Calculations on B₂F₁₀Li₃Na (C2/m, #12) (biaxially strained by +0.5% in the (001) plane) with BEEF-vdW yield a strain energy of -0.024 meV/atom and a direction-averaged in-plane stress σip (positive for tension) of 0.407 GPa. Calculations on β-Cu₂HgI₄ (I-42m, #121) (uniaxially strained by +3% along [001]) with r²SCAN yield a strain energy of 1.434 meV/atom and a uniaxial normal stress (compression negative) of 0.469 GPa. Calculations on SSeTe₂Zn₄ (Cm, #8) (uniaxially strained by -1.5% along [010]) with PET-OMat-S (machine-learned potential) yield a strain energy of 1.182 meV/atom and a uniaxial normal stress (compression negative) of -0.981 GPa. With r²SCAN, we obtain for As₃Ga₄InP₂ (R3m, #160) (biaxially strained by +2.4% in the (0001) plane) a strain energy of 13.04 meV/atom and a direction-averaged in-plane stress σip (positive for tension) of 3.654 GPa. With MEAM (force field), we obtain for fct FePt (uniaxially strained by +1% along [100]) a strain energy of 0.691 meV/atom and a uniaxial normal stress (compression negative) of 1.623 GPa. Calculations on SiSn (P-6m2) (+0.8% biaxial strain in the (0001) plane) with SOGGA11 yield a strain energy of 1.340 meV/atom and a direction-averaged in-plane stress σip (positive for tension) of 1.061 GPa. Calculations on AsB₂Sb (R3m, #160) (biaxially strained by +0.8% in the (0001) plane) with r²SCAN yield a strain energy of 1.867 meV/atom and a direction-averaged in-plane stress σip (positive for tension) of 2.356 GPa. With rev-vdW-DF2, we obtain for CSi (P-6m2, #187) (+1% uniaxial deformation along [11-20], cell otherwise fixed) a strain energy of 2.184 meV/atom and a uniaxial normal stress (compression negative) of 5.089 GPa. Calculations on Pb₅S₃Se₂ (R-3m, #166) (uniaxially strained by -3% along [0001]) with r2SCAN+rVV10 yield a strain energy of 3.853 meV/atom and a uniaxial normal stress (compression negative) of -1.453 GPa. With MEAM (force field), we obtain for L10 CoPt (+2.4% uniaxial deformation along [110], cell otherwise fixed) a strain energy of 7.465 meV/atom and a uniaxial normal stress (compression negative) of 7.218 GPa. With GGA-PBEsol, we obtain for C₃N₆Y₂ (C2/m, #12) (biaxially strained by -1.2% in the (001) plane) a strain energy of 1.933 meV/atom and a direction-averaged in-plane stress σip (positive for tension) of -2.109 GPa. Calculations on AlGa₂P₃ (I-4m2, #119) (biaxially strained by +1.5% in the (001) plane) with WC yield a strain energy of 3.734 meV/atom and a direction-averaged in-plane stress σip (positive for tension) of 1.910 GPa. Calculations on HgSSeZn (R3m, #160) (biaxially strained by -1% in the (0001) plane) with GGA-PBEsol yield a strain energy of 1.460 meV/atom and a direction-averaged in-plane stress σip (positive for tension) of -0.990 GPa. Calculations on Pd₅Se₂Sn (I4/mmm, #139) (biaxially strained by +3% in the (001) plane) with r2SCAN+D3(BJ) (remark: doubtful) yield a strain energy of 10.24 meV/atom. Calculations on MgPd₃Sc₂ (P4/mmm, #123) (uniaxially strained by +1.2% along [110]) with GGA-PBEsol yield a strain energy of 1.027 meV/atom and a uniaxial normal stress (compression negative) of 1.570 GPa. With PET-OMat-S (machine-learned potential), we obtain for phenacite-type Ge₃N₄ (biaxially strained by -1% in the (10-10) plane) a strain energy of 2.642 meV/atom and a direction-averaged in-plane stress σip (positive for tension) of -3.389 GPa. Calculations on AlIrRhZn (F-43m, #216) (biaxially strained by -2.4% in the (110) plane) with SevenNet-l3i5 (machine-learned potential) yield a strain energy of 16.18 meV/atom and a direction-averaged in-plane stress σip (positive for tension) of -8.436 GPa. With optB88-vdW, we obtain for Cs2Li3At5 (C2/m) (+3.6% biaxial strain in the (100) plane, other dimensions held) a strain energy of 8.448 meV/atom and a direction-averaged in-plane stress σip (positive for tension) of 0.802 GPa. With PBEsol+D3, we obtain for cubic BAs (F-43m) (-1.5% uniaxial strain along [001]) a strain energy of 2.326 meV/atom and a uniaxial normal stress (compression negative) of -3.618 GPa. Calculations on Mg₂O₄Si (Fd-3m, #227) (+3% uniaxial deformation along [111], cell otherwise fixed) with r²SCAN yield a strain energy of 9.180 meV/atom and a uniaxial normal stress (compression negative) of 10.87 GPa. Calculations on cinnabar-type CdTe (P3₁21, #152) (uniaxially strained by -0.5% along [1-100]) with r²SCAN yield a strain energy of 0.110 meV/atom and a uniaxial normal stress (compression negative) of -0.223 GPa. Calculations on zinc-blende SiGe (F-43m) (+2.25% uniaxial strain along [110]) with Tersoff (force field) yield a strain energy of 4.857 meV/atom and a uniaxial normal stress (compression negative) of 3.258 GPa. With MACE-MPA-0+D3(BJ) (machine-learned potential), we obtain for Ga2PAs (P3m1) (+3.38% shear strain between [11-20] and [1-100]) a strain energy of 2.771 meV/atom and a shear stress of 1.210 GPa. With r²SCAN, we obtain for AsB₄N₂P (R3m, #160) (uniaxially strained by -1.5% along [0001]) a strain energy of 3.826 meV/atom and a uniaxial normal stress (compression negative) of -8.915 GPa. With PET-OMat-S (machine-learned potential), we obtain for Al₈CaCdO₁₄ (C2, #5) (uniaxially strained by +1.5% along [010]) a strain energy of 1.442 meV/atom and a uniaxial normal stress (compression negative) of 2.447 GPa. Calculations on AgFPbSe (P4/nmm, #129) (biaxially strained by -0.5% in the (001) plane) with GGA-PBEsol yield a strain energy of 0.255 meV/atom and a direction-averaged in-plane stress σip (positive for tension) of -0.421 GPa. With MS-B86bl, we obtain for Ba2PbF6 (Immm) (+1.6% biaxial strain in the (010) plane, other dimensions held) a strain energy of 2.910 meV/atom and a direction-averaged in-plane stress σip (positive for tension) of 1.887 GPa. Calculations on AsGa₂InN₂ (Imm2, #44) (biaxially strained by -1.5% in the (001) plane) with MACE-MPA-0 (machine-learned potential) (remark: doubtful: it relaxed to a cell whose proportions differ from the given one's by over 8%) yield a strain energy of 1.806 meV/atom and a direction-averaged in-plane stress σip (positive for tension) of -1.175 GPa. Calculations on Li₃N (Pm-3m, #221) (uniaxially strained by -1% along [001]) with WC yield a strain energy of 0.501 meV/atom and a uniaxial normal stress (compression negative) of -1.113 GPa. Calculations on Hf2CrMn3 (R-3m) (+1.5% uniaxial strain along [1-100], other dimensions held) with MACE-MPA-0 (machine-learned potential) yield a strain energy of 2.893 meV/atom and a uniaxial normal stress (compression negative) of 4.247 GPa. With PET-OMAD-S (machine-learned potential), we obtain for CsF₂ (I4/mmm, #139) (strained +5.4% in shear between [110] and [001]) a strain energy of 1.939 meV/atom and a shear stress of 0.552 GPa. With r2SCAN+D3(BJ), we obtain for AgGeInSe₄ (I-4, #82) (+1.5% uniaxial deformation along [001], cell otherwise fixed) a strain energy of 0.896 meV/atom and a uniaxial normal stress (compression negative) of 0.730 GPa.